DFT results

NbHf2C3 (P-3m1), +1.6% strain applied along the [0001] axis by AM05 => density of states within about 0.2 eV of the Fermi energy 0.272 states/eV per atom
AlAu2Pt (I-4m2) by EAM (force field) (remark: doubtful: the cell is unstable against strain in DFT) => bulk modulus 169 GPa
Au4CaSr3P4 (C2/m) by DFT-HSE06 => enthalpy of mixing ΔH_mix from the P63/mmc end members SrAuP and CaAuP 4.494 meV per atom
WSeTe (C2/m) by HSE06+D3(BJ) => cell volume per atom 21.7 Å³/atom